rVV10 run on cinnabar (HgS) (P3221), +1.5% shear strain between [0001] and [1-100] finished: computed energy gap = 1.14 eV [expt.: unstrained HgS (cinnabar (alpha), P3121): band gap 2.1 eV (direct)]
r2SCAN0+SOC run on tetragonal ordered ZnS0.25Se0.5Te0.25 (I-42m), -2% uniaxial strain along [001] finished: computed energy gap = 3.24 eV